crystal  space group  system  method  remark  isotropic part of the ¹³⁹La hyperfine tensor [MHz]  anisotropic HF constant b of ¹³⁹La (defined by A∥ = a + 2b) [MHz]
A-La2O3  -  oxygen-yttrium pair (O_i–Y_La), charge -1, spin 1/2, about Cs symmetry, nucleus: La with 7 O at 2.28 to 2.77 Å, 4.65 Å from the atom with the most spin  DD-PBE0 on HSE06 geometries  this charge is never the stable one; the isotropic part lacks core polarization  12.2  1.43
baddeleyite-type HfO2  -  lanthanum-indium pair (La_Hf–In_Hf), charge -1, spin 1/2, about C1 symmetry, nucleus: La with 7 O at 2.24 to 2.48 Å, part of the defect, 4.42 Å from the atom with the most spin  DD-PBE0 on HSE06 geometries  this charge is never the stable one; the isotropic part lacks core polarization  139  36.7
ordered Hf0.5Zr0.5O2  #7  hydrogen-lanthanum pair (H_i–La_Zr), polar orthorhombic phase, Hf and Zr in alternate (001) planes, charge +1, spin 1/2, about C1 symmetry, nucleus: La with 8 O at 2.30 to 2.91 Å and 1 H at 2.92 Å, part of the defect, 2.31 Å from the atom with the most spin  DD-PBE0 on HSE06 geometries  a lower, rearranged state exists; the isotropic part lacks core polarization  122  49.7